- 4H-SiC in P63mc, As on Si's site next to Cl on C's site, on the hexagonal site of C and the hexagonal site of Si, net spin 1 μB at charge +1 and 0 μB at charge 0: HISS (remark: depends on the cell's size; such values missed their lab check) emission FWHM at 0 K for hole capture in charge state 0 0.52 eV
- diamond cubic Si in Fd-3m, Al on Si's site next to Se on Si's site, net spin 0 μB at charge +1 and 1 μB at charge 0: HISS (remark: such values missed their lab check) emission bandwidth at 0 K for electron capture by a center of charge +1 0.07 eV, emission FWHM at 0 K for hole capture in charge state 0 0.08 eV
- zinc-blende Si$_{0.5}$Ge$_{0.5}$, substitutional Ir impurity at the Si site, ordered alloy, total magnetic moment 0 μB for q = +1 and 1 μB for q = 0: DD-r2SCAN (remark: such values missed their lab check) emission bandwidth at 0 K for electron capture by a center of charge +1 0.09 eV, emission FWHM at 0 K for hole capture in charge state 0 0.09 eV
- HfZrO4 in Pc, W on Hf's site next to interstitial H, net spin 1 μB at charge 0 and 2 μB at charge -1, in a metastable form at charge 0: DD-r2SCAN (remark: such values missed their lab check) emission bandwidth at 0 K for electron capture by a center of charge 0 0.56 eV
- wurtzite GaN in P63mc, As on N's site next to interstitial N, net spin 1 μB at charge +2 and 0 μB at charge +1: DFT-r2SCAN (remark: it has rearranged away from the named sites; one charge is never the lowest (negative U); the pair isn't bound at some charges; such values missed their lab check) emission bandwidth at 0 K for electron capture by a center of charge +2 0.40 eV
- MgO, substitutional Pb impurity at the Mg site, μ$_{tot}$(q = +2) = 0 μB, μ$_{tot}$(q = +1) = 1 μB: HISS (remark: such values missed their lab check) emission bandwidth at 0 K for electron capture by a center of charge +2 0.89 eV, emission FWHM at 0 K for hole capture in charge state +1 0.81 eV
- alpha-quartz SiO2 in P3221, C on Si's site next to F on O's site, net spin 0 μB at charge +1 and 1 μB at charge 0, in a metastable form at charge +1: DFT-r2SCAN (remark: it has rearranged away from the named sites; such values missed their lab check) emission FWHM at 0 K for hole capture in charge state 0 0.96 eV
- C in Fd-3m, Co on C's site, net spin 1 μB at charge 0 and 2 μB at charge -1: DD-r2SCAN (remark: such values missed their lab check) emission bandwidth at 0 K for electron capture by a center of charge 0 0.24 eV, emission FWHM at 0 K for hole capture in charge state -1 0.25 eV
- monoclinic O$_{2}$Zr, substitutional C impurity at the O site, on O bonded to 4 Zr at 2.21 Å on average, magnetization 1 μB per cell at charge +1 and 0 μB per cell at charge 0, not the lowest-energy form at charge +1: DFT-r2SCAN (remark: one charge is never the lowest (negative U); the host also self-traps holes; such values missed their lab check) emission FWHM at 0 K for hole capture in charge state 0 0.52 eV
- InGaZnO4 in P2/m, N on O's site next to Zn on Ga's site, with its cations ordered, on the O site with 2 Ga + 2 Zn neighbours at a mean 1.99 Å, net spin 2 μB at charge 0 and 1 μB at charge -1, in a metastable form at charge -1: HISS (remark: one charge is never the lowest (negative U); the pair isn't bound at some charges; such values missed their lab check) emission bandwidth at 0 K for electron capture by a center of charge 0 0.51 eV, emission FWHM at 0 K for hole capture in charge state -1 0.45 eV
- zinc-blende GaAs in F-43m, Sb on Ga's site, net spin 0 μB at charge +2 and 1 μB at charge +1: HISS (remark: such values missed their lab check) emission bandwidth at 0 K for electron capture by a center of charge +2 0.15 eV, emission FWHM at 0 K for hole capture in charge state +1 0.15 eV
- tetragonal O$_{3}$SrTi in I4/mcm, #140, substitutional Cr impurity at the Ti site, μ$_{tot}$(q = +2) = 0 μB, μ$_{tot}$(q = +1) = 1 μB: DD-r2SCAN (remark: the same atoms are lower as another defect; a lower electronic state was found; depends on the cell's size; may include a distortion of the host itself; such values missed their lab check) emission bandwidth at 0 K for electron capture by a center of charge +2 0.55 eV
- BN in F-43m, B on N's site, net spin 1 μB at charge -1 and 0 μB at charge -2: HISS (remark: such values missed their lab check) emission bandwidth at 0 K for electron capture by a center of charge -1 0.78 eV, emission FWHM at 0 K for hole capture in charge state -2 0.77 eV
- Ge, complex of Al on a lattice site and S on a lattice site, μ$_{tot}$(q = +1) = 0 μB, μ$_{tot}$(q = 0) = 1 μB: DD-r2SCAN (remark: depends on the cell's size; such values missed their lab check) emission bandwidth at 0 K for electron capture by a center of charge +1 0.05 eV, emission FWHM at 0 K for hole capture in charge state 0 0.06 eV
- rutile O$_{2}$Sn, Sn vacancy defect, μ$_{tot}$(q = -2) = 2 μB, μ$_{tot}$(q = -3) = 1 μB: DD-r2SCAN (remark: one charge is never the lowest (negative U); such values missed their lab check) emission FWHM at 0 K for hole capture in charge state -3 0.49 eV
- CuAu-I ordered In$_{0.5}$Ga$_{0.5}$As in P$\bar{4}$m2, #115, As-on-Ga antisite, μ$_{tot}$(q = +2) = 0 μB, μ$_{tot}$(q = +1) = 1 μB: HISS (remark: such values missed their lab check) emission bandwidth at 0 K for electron capture by a center of charge +2 0.14 eV, emission FWHM at 0 K for hole capture in charge state +1 0.14 eV
- rutile GeO$_{2}$ in P4$_{2}$/mnm, #136, substitutional Hg impurity at the Ge site, μ$_{tot}$(q = +1) = 1 μB, μ$_{tot}$(q = 0) = 2 μB: DFT-HSE06 (remark: such values missed their lab check) emission bandwidth at 0 K for electron capture by a center of charge +1 0.65 eV
- zircon (O$_{4}$SiZr), substitutional N impurity at the O site, total magnetic moment 2 μB for q = +3 and 1 μB for q = +2, metastable configuration at q = +2: DFT-r2SCAN (remark: one charge is never the lowest (negative U); the same atoms are lower as another defect; such values missed their lab check) emission bandwidth at 0 K for electron capture by a center of charge +3 0.61 eV
- monoclinic HfO2 in P21/c, Sn on Hf's site next to interstitial H, net spin 1 μB at charge -2 and 0 μB at charge -3: DD-r2SCAN (remark: one charge is never the lowest (negative U); the pair isn't bound at some charges; the host also self-traps holes; such values missed their lab check) emission FWHM at 0 K for hole capture in charge state -3 0.51 eV
- sinoite (N$_{2}$OSi$_{2}$), substitutional Ni impurity at the Si site, μ$_{tot}$(q = 0) = 4 μB, μ$_{tot}$(q = -1) = 3 μB: DD-r2SCAN (remark: the spin is unsure; such values missed their lab check) emission bandwidth at 0 K for electron capture by a center of charge 0 0.66 eV, emission FWHM at 0 K for hole capture in charge state -1 0.60 eV
- cubic O$_{3}$Y$_{2}$, substitutional Zn impurity at the Y site, on Y bonded to 6 O at 2.28 Å on average, magnetization 3 μB per cell at charge +2 and 2 μB per cell at charge +1, not the lowest-energy form at charge +2: HISS (remark: the same atoms are lower as another defect; such values missed their lab check) emission bandwidth at 0 K for electron capture by a center of charge +2 0.58 eV
- wurtzite AlN in P63mc, Pd on Al's site, net spin 2 μB at charge -1 and 1 μB at charge -2: DFT-r2SCAN (remark: such values missed their lab check) emission bandwidth at 0 K for electron capture by a center of charge -1 0.43 eV, emission FWHM at 0 K for hole capture in charge state -2 0.45 eV
- A-type La$_{2}$O$_{3}$, substitutional C impurity at the O site, total magnetic moment 1 μB for q = +5 and 0 μB for q = +4, metastable configuration at q = +4: HISS (remark: one charge is never the lowest (negative U); an unsure charge correction; such values missed their lab check) emission bandwidth at 0 K for electron capture by a center of charge +5 0.54 eV
- beta-Ga2O3 in C2/m, C on O's site next to a vacancy of O, on the O site with 4 Ga neighbours at a mean 2.01 Å and the O site with 3 Ga neighbours at a mean 1.87 Å, net spin 1 μB at charge -1 and 0 μB at charge -2, in a metastable form at charge -1: DD-r2SCAN (remark: one charge is never the lowest (negative U); the host also self-traps holes; such values missed their lab check) emission FWHM at 0 K for hole capture in charge state -2 0.51 eV